a bilayer of WSSe (S-W-Se from the bottom) on WSSe (Se-W-S from the bottom) sliding from AbA BcB to AbA CaC stacking, sites lettered from the bottom, anions in capitals
functional: optB86b-vdW
remark: not checked against measurements
a (constrained to the monolayer lattice constant a$_{ML}$): 3.232 Å
change in the potential step ΔV = V(vacuum above) − V(vacuum below): 136.9 mV
switchable vertical polarization in 2D (half the absolute difference in areal dipole density between the two states): 0.606 pC/m
C$_{11}$ (2D, monolayer): 138.3 N/m
C$_{12}$ (2D, monolayer): 26.7 N/m

hydroxylated m-HfO$_2$(-111) slab with 2.3 singly coordinated and 2.3 bridge-bonded OH groups per nm² of surface, O atom (bonded to Ru; one of 2 alike) of intact adsorbed RuO4, coverage 0.76 per nm²
functional: r2SCAN ΔSCF on r2SCAN+rVV10 geometries
remark: its lab check passed, but had no case like this; less sure, as electrons probably drifted into a level that the hole pulls down
binding energy E$_b$ of the oxygen 1s level with respect to the vacuum level of the surface without adsorbates (calibrated to one measured line): 536.16 eV
ΔE$_B$(O 1s) relative to the substrate line: 0.95 eV
O 1s final-state shift vs. the substrate line: -1.25 eV

CNH* → NH* + C* on the Si-terminated C49-TiSi$_2$(021) surface (a < c < b)
functional: optB88-vdW//rev-vdW-DF2
remark: not checked against measurements
reaction energy with each species adsorbed separately: -1.39 eV

amorphous phosphosilicate with a 1:8 phosphorus-to-silicon atom ratio (represented by Si$_{32}$P$_4$O$_{74}$), one H2 molecule, at one cell's bottleneck, in a ring of 9 Si, 1 P and 10 O atoms, centred 2.29 Å from the nearest atom of the undisturbed glass, closest contact H to O 2.24 Å
functional: r2SCAN+rVV10
remark: the glass is a bond-switching model
hopping distance for the barrier crossing: 5.3 Å
maximum net displacement of a glass atom in the jump over the barrier: 0.4 Å
ΔE‡ for that one hop from the shallower to the deeper site (coarser settings): 0.37 eV
activation energy for that single hop out of the deeper well (coarser computational settings): 0.39 eV

bare (0001)-oriented ruthenium surface, surface Ru atom (bonded to 9 Ru, and to Br of the adsorbate; level with the adsorbate-free surface's top heavy atom; one of 6 alike) beside reacted Br2 (split into 2 × Br (on Ru)), coverage 0.99 per nm²
functional: r2SCAN ΔSCF on r2SCAN+rVV10 geometries
remark: other products may be lower
E$_B$(Ru 3d5/2) (E$_F$ = 0, calibrated to one experimental line): 279.68 eV
ΔE$_B$(Ru 3d5/2) relative to the substrate line: -0.32 eV
initial-state contribution to the substrate-referenced ruthenium 3d5/2 binding-energy shift: -0.26 eV
Ru 3d5/2 final-state shift vs. the substrate line: -0.06 eV

cluster of 5 Cu atoms on the clean Ta termination of θ-TaN(0001), lowest form found, unreacted with the surface
functional: r2SCAN+rVV10
remark: this method missed its lab check; a larger cell may hold a lower, longer shape; the program warned about an electronic state; the slab's magnetism may be an artefact
island binding energy per atom with respect to well-separated adatoms (> 0 if bound): 0.19 eV
adatom detachment energy (one atom, final state an isolated adatom): 0.34 eV
E$_f$/atom, referenced to the bulk metal: -0.23 eV
average energy per atom needed to remove all atoms of the cluster from the surface to vacuum as free atoms: 4.36 eV
fragmentation energy, N → 3 + 2 atoms, both fragments adsorbed: 0.51 eV

amorphous In-Zn oxide (In:Zn = 2:1), O atom (bonded to 3 In and 1 Zn at 2.07 to 2.33 Å), defect-free, quenched sample 2
functional: r2SCAN with semicore states
remark: such values missed their lab check; a learned potential made the glass
¹⁷O C_Q: -2.57 MHz

formation of the CO⁺/MnI(CO)$_2$⁻ ion pair in electron collisions with free MnI(CO)$_3$ molecules
functional: r2SCAN-D4//ωB97X-D3(BJ)
remark: not checked against measurements; the double hybrid and the other functionals disagree; a ground state's spin is unsure
0 K thermochemical threshold energy: 13.29 eV